First-principles data

According to r2SCAN+rVV10, (Li_Mg)_2(F_O)_2 in rock-salt MgO, 16-f.u. cell (lowest arrangement found, stress-free, space group Fmmm) (remark: not checked against measurements) has a CN_eff(Li) of 5.3, a greatest distance of any Li atom from its ideal site of 0.19 Å, a greatest distance of any F atom from its ideal site of 0.08 Å and a greatest distance of any O atom from its ideal site of 0.03 Å.